DFT results

1. gas-phase dissociative electron attachment e⁻ + AcOMe → CH3CO⁻ + OCH3, parent molecule: methyl acetate: ωB97M-V//ωB97X-D3(BJ) (remark: not checked against measurements) thermodynamic energy threshold E_thr at 0 K 3.82 eV
2. polar orthorhombic (Pca21) ZrO2 with Zn on 3.12% of the cation sites and compensating vacancies on 1.56% of the O sites, stress-free, one quasi-random Zr31ZnO63 cell, uniform polarization reversal with the polar and spacer layers swapping roles: r²SCAN (remark: the same calculation in r2SCAN+rVV10 missed its lab check; real films switch at far lower fields) forward intrinsic coercive field (maximum-slope estimate from the switching path) 8.4 MV/cm, ideal coercive field from the steepest point of the switching energy profile, backward 6.2 MV/cm
3. amorphous Al2O3 with 7.2 OH groups per square nanometer and the Mo(C6H6) adsorbate left when Mo(C6H6)2 reacts and C6H6 leaves, reaction Mo(C6H6)* + H2 → MoH(C6H6·H)*, 1.11 nm² surface unit cell: optB88-vdW//r2SCAN+rVV10 (remark: not checked against measurements; a lower path may exist; one patch of a glass that a learned potential made; the precursor's own reaction is doubtful; the slab has a lower form) activation barrier from the adsorbed state 1.05 eV, ΔE_TS (vs. separated reactants) 0.75 eV
4. Ru in P63/mmc, P on Ru's site at the basal ⟨a⟩ edge dislocation, Burgers vector 1/3⟨11-20⟩, line along ⟨1-100⟩, glide plane (0001), one defect per 9.3 Å of line: PBEsol nearest-neighbor distance of P at the dislocation core 2.27 Å, Löwdin atomic charge of P at the dislocation core -0.03 e, distance from the dislocation core center to the most stable site 2.0 Å, percentage excess in Voronoi volume at its preferred site in the pristine core 8.9 %